Q: What does r2SCAN meta-GGA give for Lu2In3Ga3N8 [P3m1] (on the lattice of Sc2In3Ga3N8) (remark: without LO-TO splitting)?
A: The highest phonon wavenumber at q = 0 (without LO–TO splitting) is 737 cm-1.

Q: What does vdW-DF-cx give for Co3Ni2Pt [No. 123]?
A: The magnetization M is 1.1 μB/atom.

Task: estimate the DFT (PBEsol) result for VTaSi4 [No. 8].
Answer: enthalpy of formation -0.2 eV/atom

Q: What does r²SCAN+D3(BJ) give for GaLuTe3 [No. 36] (with the lattice vectors of ScGaTe3)?
A: The calculated minimum direct band gap is 0.577 eV.